| Formula | Space group | Functional | Im ε_inter at ħω = 3 eV | Im ε_inter at ħω = 5 eV |
|---|---|---|---|---|
| tetragonal SrCa2AlO | P4/mmm | r2SCAN meta-GGA | 9.5 | 3.5 |